- SrCa<sub>2</sub>AlO<sub>4</sub>F [I4/mcm]: r²SCAN bulk modulus 114 GPa
- thallium tungstate [C2]: r²SCAN bulk modulus 22 GPa